DFT results

Crystal; Symmetry; System; Theory; Remark; Result
amorphous In-Ga-Zn oxide (In:Ga:Zn = 1:2:1); -; "Ga atom (bonded to 4 O; 2.95 Å from the defect) at interstitial H (charge +1; as a hydroxyl; nearest metals Ga at 2.5 Å, In at 2.7 Å, Zn at 2.7 Å, In at 2.9 Å and Ga at 2.9 Å)"; LAK on r2SCAN geometries; "such values missed their lab check; a learned potential made the glass"; ⁷¹Ga quadrupolar coupling constant C_Q 13.8 MHz
the aqueous cleavage of the Si-N bond of Si(NH2)2F-NHSiH3 (a cluster model of silicon nitride) by NH3; -; 3 further explicit waters, etchant at 1 mol/L, associative path; PBE0-D3(BJ)/SMD//B3LYP-D4; "this method missed its lab check; the change with temperature is unreliable; probably overstates the barrier, as another protonated group would leave first; ωB97M-V's Si-N barriers are far below those from measured etch rates"; log10 of the Eyring rate constant per bond (s⁻¹) at 80 °C and 1 M etchant -1.0
4H-SiC; -; substitutional nitrogen on the carbon site next to a vacancy on the silicon sublattice, 4H phase, S = 3/2 center at the C h site and Si k site, net charge 0 e, local symmetry close to Cs; hybrid DFT (HSE06); "such values missed their lab check; a state with opposed spins is lower; not HSE06's ground state; not corrected for spin contamination; values under 150 MHz may be the supercell's"; "axial ZFS DSS from the spin-spin interaction alone 1360 MHz; spin-spin ZFS parameter abs(ESS) 35 MHz"
bare Ru(0001); -; "NH3 adsorbed on a full inhibitor layer of acetic acid (bound by AcOH → C2H3O2* + ½ H2; 7.6 per nm²), 1.57 nm² cell"; r2SCAN+rVV10; includes a rearrangement of the surface; "shortest distance from the molecule's N to the surface's Ru 2.11 angstrom; shortest distance from the molecule's H to the surface's O 1.82 angstrom; net Bader charge on the adsorbed molecule 0.19 e"
(Ga, P) co-doped rutile TiO₂ with 1 Ga and 1 P on Ti sites in 8 formula units; -; lowest-energy configuration in the search, zero-stress geometry, symmetry Cm, a ≤ b along the parent rutile axes; r2SCAN+rVV10; "this method missed its lab check; functionals give different space groups; the cell is polar, so this may be a frozen ferroelectric's response; undoped rutile TiO2 comes out much too soft"; "soft-mode wavenumber along a 25 cm-1; soft phonon frequency for polarization along b 25 cm-1; soft-mode wavenumber along c 144 cm-1; soft-mode fraction of the ionic dielectric constant along a 0.39; ratio of the soft-mode dielectric strength to the ionic permittivity along b 0.39; soft-mode fraction of the ionic dielectric constant along c 0.31"
amorphous HfO₂ film surface with an areal OH density of 6.7/nm²; -; "reaction O-H* + HfCp(NMe2)3 → O-Hf(C5H5)(NMe2)2* + HNMe2 (HfCp(NMe2)3 = (cyclopentadienyl)tris(dimethylamido)hafnium) at a full inhibitor layer of 3-hexyne (bound by hexyne + H* → C6H11*; 2.5 per nm²), cell footprint 1.19 nm²"; optB88-vdW//r2SCAN+rVV10; "not checked against measurements; a surface atom is drawn up, over an unknown barrier; an unconfirmed saddle; one patch of a glass that a learned potential made"; "transition-state energy relative to the separated reactants 1.08 eV; activation barrier from the adsorbed state 2.10 eV; shift of the transition-state energy by the inhibitor, inhibited less uninhibited surface, each at its best site 2.82 eV"
amorphous Si3N4 with 4.3 NH2 and 4.3 NH per nm²; -; "reaction [C2H3O2]* + RuCp2 → C5H5* + [C2H3O2]Ru(C5H5) (RuCp2 = bis(cyclopentadienyl)ruthenium) at a full inhibitor layer of acetic acid (bound by AcOH + NH2* → C2H3O2* + NH3; 4.3 per nm²), 1.16 nm² cell"; optB88-vdW//r2SCAN+rVV10; "not checked against measurements; from a constrained structure, not a true saddle; its edge-sharing tetrahedra may be unusually reactive; one patch of a glass that a learned potential made; the slab has a lower form"; "transition-state energy relative to the separated reactants 3.85 eV; activation barrier from the adsorbed state 4.79 eV"
reaction Rh(acac)(cod)* → Rh(cod)* + acac* on Rh(211); -; acac: acetylacetonate, cod: 1,5-cyclooctadiene; r2SCAN+rVV10//rev-vdW-DF2; "this method puts whole depositions too far uphill; the slab's lower magnetic state isn't used"; reaction energy at infinite separation of the adsorbed species -1.33 eV
amorphous InGaZnO₄ generated with a cooling rate of 270 K/ps; -; "Zn atom (bonded to 4 O; 3.77 Å from the defect) at an O vacancy (charge 0; the missing O was bonded to 2 In and 1 Ga; nearest metals Ga at 1.1 Å, In at 2.0 Å, In at 3.0 Å, Zn at 3.2 Å and In at 3.6 Å)"; DFT (r2SCAN); "not checked against measurements; a learned potential made the glass; includes a lasting rearrangement of the glass; with the core hole its sign may differ"; "initial-state Zn 1s core-level binding energy shift relative to the Zn average in the defect-free film -0.21 eV; Zn 1s binding energy shift without final-state effects, relative to the same atom in the absence of the defect -0.02 eV"
2H-AlN; -; nitrogen-on-aluminum antisite, charge state 0; DFT (r2SCAN); -; "N Bader charge (mean of 3 atoms, 2.9 Å from defect centre) -2.39 e; Bader charge of one N atom 3.1 Å from the defect center -2.31 e; Al Bader charge (mean of 2 atoms, 3.1 Å from defect centre) 2.39 e; Al Bader charge (mean of 2 atoms, 3.2 Å from defect centre) 2.40 e; Bader charge of one Al atom 3.9 Å from the defect center 2.40 e; Al Bader charge (mean of 2 atoms, 4.0 Å from defect centre) 2.40 e"
CH₂NCCH* dissociation to CHCNCH* + H* on the CoAl(110) surface exposing both Al and Co; -; -; rev-vdW-DF2; this method missed its lab check; "barrier height from the adsorbed reactant to the transition state 0.36 eV; transition-state energy relative to the gas-phase reactant -3.05 eV"
gaseous HfBr4; -; name: hafnium tetrabromide; PBE0-D3(BJ)//ωB97X-D3(BJ); not checked against measurements; "VIE 10.39 eV; adiabatic ionization energy 10.29 eV; vertical electron affinity (VEA) 0.86 eV; adiabatic electron affinity 1.29 eV; vertical electron detachment energy of the anion 2.18 eV"
gaseous VCl2(NCO); -; name: dichloro(isocyanato)vanadium; ωB97M-V//ωB97X-D3(BJ); not checked against measurements; adiabatic ionization energy 9.20 eV
CHNH2 adsorbed on Si-terminated HfSi(210) (axes b < c < a); -; -; rev-vdW-DF2; this method missed its lab check; E_f [CH₄(g)/NH₃(g)/H₂(g) reference] 0.51 eV
α-Al₂O₃; -; substitutional calcium on the aluminum site, net spin moment: 1 μB for charge 0, 0 μB for charge -1; DD-r2SCAN; such values missed their lab check; "relaxation energy in charge state 0, from the equilibrium geometry of charge state -1 1.42 eV; SHR in charge state 0, from the geometry of charge state -1 22; ħΩ (charge 0, 0/-1 configuration coordinate) 57 meV; relaxation energy in charge state -1, from the equilibrium geometry of charge state 0 1.90 eV; SHR in charge state -1, from the geometry of charge state 0 27; ħΩ (charge -1, 0/-1 configuration coordinate) 65 meV"
Co at the coincidence interface of Ru(0001) with Ti(0001); -; one solute atom per 1.01 nm², matched at 16:13 surface cells, rotated by 13.9°, Ti strained by 2.2% and 2.2%; DFT (r2SCAN); "this method missed its lab check; an idealized interface, with no sites tried inside the Ti; the conductor would break within itself first"; "Rice-Wang embrittlement energy per solute atom, signed negative for embrittlers and positive for cohesion enhancers, solute ending up on the Ru fracture surface 0.09 eV; areal change in interface separation energy caused by the solute, solute left on the Ru surface 0.01 J m-2"
Σ37 (610)[001] symmetric tilt grain boundary in CsCl-type RhAl; -; -; DFT (r2SCAN); not checked against measurements; ideal work of separation 3.86 J m-2
the reaction CHOH* → HCO* + H* on Si-terminated tetragonal WSi2(112); -; -; rev-vdW-DF2; "not checked against measurements; the surface itself rearranges"; reaction energy at infinite separation of the adsorbed species -0.66 eV
SiCl₃CH₃* dissociation into CH₃* and SiCl₃* on Mo(110); -; -; RPBE//rev-vdW-DF2; "the path may rise further; only an estimate, as no saddle converged; further bonds break past the saddle"; transition-state energy relative to the gas-phase reactant 0.57 eV
surface reaction SiCl₂I* → SiCl₂* + I* on the Si-terminated MnP-type RhSi(011) surface (axes b < a < c); -; -; harmonic transition-state theory on r2SCAN+rVV10//rev-vdW-DF2; the same calculation in rev-vdW-DF2 missed its lab check on barriers; "log10(k1/s⁻¹), forward step, T = 200 °C 12.0; log10(k1/s⁻¹), forward step, T = 300 °C 12.1; log10(k1/s⁻¹), forward step, T = 400 °C 12.1; lg(k_rev/s⁻¹) at 300 °C, site-normalised, unit coverages 6.8"
otherwise Cl-covered Ge(001)-2×1; -; reaction AsH3(g) → AsH2* + H* (dissociative adsorption) at the two atoms of one dimer (bare Ge and bare Ge), 2.56 nm² cell; r2SCAN+rVV10; -; "length of the newly formed As-Ge bond in the product 2.43 angstrom; length of the newly formed H-Ge bond in the product 1.53 angstrom"
gaseous di-sec-butylamine (HNsBu2); -; "C atom (bonded to 3 H and C; the 2nd highest in binding energy of 3 such), in the isolated-molecule limit"; PBEsol ΔSCF on r2SCAN+rVV10 geometries; -; "EB(C 1s) (E_vac = 0, calibrated to one experimental line) 290.13 eV; XPS chemical shift of C 1s vs. C bonded to 4 H in CH₄(g) -0.71 eV"
O vacancy near the interfaces of HfO₂ over SiO₂ on Si(001); -; bottom Si(001)/a-SiO₂ interface #4, 2.2 Å into the a-SiO₂, site bonded to 2 Si; HISS; "one site in one model; a nearby site is lower; a lower state of another sort isn't counted; the same calculation in HSE06 missed its lab check"; effective correlation energy U_eff at charge state +1 0.42 eV
SiOCN glass (H atomic fraction 11%, model stoichiometry Si₄₀O₄₀N₁₈C₁₀H₁₄); -; one Ar atom, static structure, most stable location in one simulation box, center-to-nearest-atom distance in undisturbed glass: 2.83 Å, shortest contact: Ar···H 2.83 Å; r2SCAN+rVV10; the glass is a bond-switching model; "highest harmonic eigenfrequency of the guest with the glass immobilised 50 cm-1; 2nd highest harmonic frequency from the guest-only partial Hessian 40 cm-1; 3rd highest harmonic frequency from the guest-only partial Hessian 20 cm-1"
added nitrogen atom in amorphous Ta₃₆Si₁₄N₅₀; -; mean over sampled cells, zero-point vibrations neglected; RPBE on rescaled r2SCAN geometries; "not checked against measurements; the glass itself settled at a site, which makes this unsure; a cell of the glass isn't fully settled; a learned potential made the glass"; solution energy per atom at the energetically most favourable site, relative to N₂(g) -1.15 eV
perovskite SrTiO₃:La,Al (1 La_Sr + 1 Al_Ti per 4 f.u.); -; energetically most favorable arrangement found, (110) epilayer at 0% biaxial strain, P1 space group, pseudocubic frame with a ≤ b; DFT-PBEsol; "the same calculation in PBEsol on the r2SCAN+rVV10 structure missed its lab check; for one orientation of the dopants"; "clamped-ion permittivity ε∞,a 5.62; ion-clamped dielectric constant along b 5.73; high-frequency relative permittivity parallel to the c axis 5.70"
Cd; P6₃/mmc, #194; shear displacement of 1/3[21̄1̄0] across the (0001) slip plane; PBEsol on r2SCAN geometries; "not checked against measurements; the true top may lie between two points"; γus (normal and lateral relaxation) 73.3 mJ/m²
amorphous In-Ga-Zn oxide (In:Ga:Zn = 4:1:1); -; "O atom (bonded to 2 In and 1 Zn; 2.73 Å from the defect) at an O vacancy holding one H (charge +1; as H on metal; the missing O was bonded to 3 In and 1 Zn; nearest metals In at 2.0 Å, In at 2.2 Å, Zn at 2.3 Å, In at 2.4 Å and Zn at 3.2 Å)"; DFT (r2SCAN); "not checked against measurements; a learned potential made the glass; without the cell's charged background, about 0.2 eV higher per unit of positive charge; with the core hole its sign may differ"; "initial-state O 1s core-level binding energy shift relative to the O average in the defect-free film 0.12 eV; O 1s binding energy shift without final-state effects, relative to the same atom in the absence of the defect 0.24 eV"
Hf(HN(CH3)2)(N(CH3)2)N adsorbed on Hf/N-terminated HfN(100); -; -; r2SCAN+rVV10//rev-vdW-DF2; "the same calculation in rev-vdW-DF2 missed its lab check; the program warned about an electronic state"; formation energy relative to Hf(s), CH₄(g), NH₃(g) and H₂(g) 0.82 eV
Heusler Cu₂ZrAl; Fm3̄m, #225; -; RPBE; not checked against measurements; ρλ at constant λ 12.6 ×10⁻¹⁶ Ω m²
the gas-phase reaction Mn(acac)2 → Mn(acac) + acac; -; acac: acetylacetonato; PBE0-D3(BJ); -; "Mn-O bond distance to the departing ligand in the reactant complex 2.023 angstrom; total Wiberg-Mayer bond order to the leaving ligand 0.56; net Bader charge on the leaving group in the reactant -0.77 e; electronic dissociation energy to unrelaxed fragments 498 kJ/mol"
In-site W complexed with added H near the boundary between amorphous Al₂O₃ and the (001) face of bixbyite In₂O₃; -; at a depth of 0.9 Å from interface 1 in bixbyite In₂O₃; TASK; "one site in one model; one charge is only metastable; the same calculation in HSE06 missed its lab check"; ε(+1/0) above EV of bixbyite In₂O₃ 3.22 eV